Computed values

hydroxylated (101) surface of α-cristobalite SiO2, 4.9 OH nm⁻², all single silanols, reaction O-SiMe3* + AlMe2(OiPr) → O-AlMe(OiPr)* + SiMe4 (inhibitor's displacement; following O-H* + SiMe3(NMe2) → O-SiMe3* + HNMe2; the grafted Si is bonded to one O of the surface), periodic surface cell, 1.63 nm² by RPBE//r2SCAN+rVV10 (remark: not checked against measurements) -> ΔE_ads before reaction (negative if bound) -0.06 eV, E_rxn (separated products vs. separated reactants) -0.91 eV, energy change from the separated reactants to the separated products, at the energetically preferred site found -1.10 eV, energy of reaction from isolated reactants to adsorbed products, before any product desorbs -0.56 eV, energy of desorption of the gaseous product -0.34 eV
otherwise H-covered Si(001)-2×1, reaction SiH3CH3(g) → SiH2CH3* + H* (dissociative adsorption) at the two atoms of one dimer (bare Si and bare Si), 2.36 nm² cell by r2SCAN+rVV10 (remark: not checked against measurements) -> ΔE_ads before reaction (negative if bound) -0.47 eV, product energy referenced to the separated reactants -2.42 eV